DFT results

Zn5S4Se (#44) by PET-MAD-S 1.6 (machine-learned potential) => volume 20 Å³/atom
Mg2PtAg (P4/mmm) by DFT-PBEsol => volume 17 Å³/atom
In2TeS (Pmn21) by DFT-PBEsol => volume 27 Å³/atom
Rh2CdGe3 (#42) by DFT-PBE => volume 17 Å³/atom